Calculated properties

formula	case	theory	remark	initial-state O 1s binding-energy shift (relative to its element's mean in the defect-free film) [eV]	initial-state O 1s binding-energy shift (relative to the same atom without the defect) [eV]
amorphous InGaZnO4 of low density (4.75 g/cm³)	O atom (bonded to 2 Ga and 1 Zn; 3.10 Å from the defect) at interstitial H (charge -1; as a hydroxyl; nearest metals Ga at 2.4 Å, Zn at 2.6 Å, In at 2.6 Å, Ga at 3.0 Å and Ga at 3.1 Å)	DFT (r2SCAN)	not checked against measurements; a learned potential made the glass; metals trap two of the electrons, and in HSE06 such forms are almost never as stable as charge +1; includes a lasting rearrangement of the glass; without the cell's charged background, about 0.2 eV higher per unit of positive charge; with the core hole its sign may differ	-0.27	0.24
amorphous multicomponent oxide with In, Ga and Zn cations in a mole ratio of 1:3:2	O atom (bonded to 2 Ga and 2 Zn; 3.80 Å from the defect) at interstitial H (charge -1; as H on metal; nearest metals In at 1.8 Å, Zn at 2.2 Å, Zn at 2.9 Å, Zn at 2.9 Å and Ga at 3.1 Å)	DFT (r2SCAN)	not checked against measurements; a learned potential made the glass; usually not the lowest form at this charge; includes a lasting rearrangement of the glass; without the cell's charged background, about 0.2 eV higher per unit of positive charge; with the core hole its sign may differ	0.48	-0.14
amorphous In-Ga oxide (In:Ga = 2:1)	O atom (bonded to 2 In and 1 Ga; 3.60 Å from the defect) at interstitial H (charge +1; as a hydroxyl; nearest metals Ga at 2.3 Å, Ga at 2.5 Å, In at 2.7 Å, In at 3.1 Å and In at 3.3 Å)	DFT (r2SCAN)	not checked against measurements; a learned potential made the glass; includes a lasting rearrangement of the glass; without the cell's charged background, about 0.2 eV higher per unit of positive charge; with the core hole its sign may differ	-0.33	0.03
amorphous multicomponent oxide with In, Ga and Zn cations in a mole ratio of 2:3:1	O atom (bonded to 2 In and 2 Zn; 3.82 Å from the defect) at an O vacancy holding one H (charge +1; as H on metal; the missing O was bonded to 2 In, 1 Ga and 1 Zn; nearest metals Ga at 1.8 Å, In at 2.1 Å, Zn at 2.5 Å, In at 2.5 Å and In at 3.6 Å)	DFT (r2SCAN)	not checked against measurements; a learned potential made the glass; without the cell's charged background, about 0.2 eV higher per unit of positive charge; with the core hole its sign may differ	0.46	0.13
amorphous multicomponent oxide with In, Ga and Zn cations in a mole ratio of 3:1:2	O atom (bonded to 3 In and 1 Ga; 2.54 Å from the defect) at an O vacancy holding two H (charge 0; as two H on metals; the missing O was bonded to 4 In; nearest metals In at 1.9 Å, In at 2.2 Å, In at 2.4 Å, In at 2.4 Å and Ga at 3.4 Å)	DFT (r2SCAN)	not checked against measurements; a learned potential made the glass; with the core hole its sign may differ	0.78	0.17